DFT results

## ThCu4Hg (F-43m)
r2SCAN results
V/N: 16.2 Å³ per atom

## MnFeSn4 (I422)
r2SCAN results
V/N: 20.0 Å³ per atom